Simulation summary

crystal & space group & system & theory & remark & result \\
\hline
Ce2(CN2)3 & C2/m & - & r2SCAN+rVV10 & the magnetic order is undecided & maximum local magnetic moment 0.94 μB; volume magnetization μ_0M 0.00 T \\
F64H16Na16Pt7Sn & C2/m & - & HSE06 hybrid DFT & - & calculated band gap with SOC 4.59 eV \\
AuO2Y & R-3m & - & HSE06 hybrid DFT & - & calculated smallest direct band-gap energy E_g,dir 3.61 eV; calculated band gap with SOC 3.33 eV \\
NbO48Si23 & P1 & - & r2SCAN meta-GGA & - & bulk modulus 38 GPa \\
Er2SnTe & I41/amd & - & HSE06 hybrid DFT & 4f levels left out & calculated electronic band gap 0.00 eV \\
AuNa2Sb & Cmcm & - & r2SCAN meta-GGA & - & heat of formation -0.56 eV per atom \\
HfMoNi6 & P-6m2 & (0001) surface & r2SCAN meta-GGA & on the MoNi3 side of (0001), next to Mo & r2SCAN H2* dissociation barrier 0.10 eV; DFT-r2SCAN transition-state energy for bond cleavage in H2 -0.32 eV \\
AsIn3Se2Te & Cm & - & DD-RSH-CAM with spin-orbit coupling & - & calculated DD-RSH-CAM direct–fundamental gap difference E_g,dir − E_g 0.00 eV \\
Nd3CuGe2 & Pnma & (001) surface & r2SCAN meta-GGA & - & electron work function 3.38 eV \\
Cu2GeS4Sr & P3221 & gap: HSE06, wavelength: 589, thickness: 500 & r2SCAN meta-GGA & - & calculated Kane energy at the minimum direct band gap 3.07 eV \\
Hg4MgTe5 & I-4m2 & - & r2SCAN meta-GGA & - & average volume per atom 35.1 Å³ per atom \\
Gd2O15W4 & P-1 & - & r2SCAN meta-GGA & - & heat of formation -2.72 eV per atom \\